Q: What does MS2 give for TaPO₅ [No. 12]?
A: The calculated band gap is 4.23 eV.

Q: What does PW91 give for ordered AlP₀.₅As₀.₅ [No. 156] (biaxially strained by +1.2% in the (0001) plane)?
A: The calculated widest gap near the Fermi level is 1.685 eV and the calculated gap between filled and empty levels is 1.685 eV.

Task: estimate the PBEsol result for Ag_Mg (site 2 of 2) in Mg₆AlSn [No. 187] (substitution level 1/18) (remark: doubtful: it includes the strain energy of another functional's geometry).
Answer: substitution energy -0.10 eV

Task: estimate the HSEsol result for the 4H-germanium(0001) surface (6.7 Å film with H-terminated surfaces).
Answer: calculated band gap 1.24 eV